Compound & Case & Functional & Remark & Core-electron binding energy shift ΔCEBE of In 3d from the In mean in the defect-free film [eV] \\
\hline
low-density a-InGaZnO$_{4}$ model with ρ = 5.24 g·cm⁻³ & In atom (with a share of the trapped electrons; neighbours O at 2.06, 2.21, 2.23, 2.31 and 2.33 Å; nearest metal In at 2.74 Å; 2.71 Å from the defect) at interstitial H (charge -1; as a hydroxyl; nearest metals Zn at 2.6 Å, In at 2.7 Å, In at 2.7 Å, Ga at 3.0 Å and Ga at 3.3 Å) & HSE06 ΔSCF on r2SCAN geometries & not checked against measurements; a learned potential made the glass; metals trap two of the electrons, and in HSE06 such forms are almost never as stable as charge +1; includes a lasting rearrangement of the glass; without the cell's charged background, about 0.2 eV higher per unit of positive charge & -0.52 \\